Calculated properties

Calculations on the (10-11) facet of CaAl2Si2-type BaCd<sub>2</sub>As<sub>2</sub> (slab thickness = 10.4 Å) with r2SCAN yield a surface energy γ of 0.73 J/m².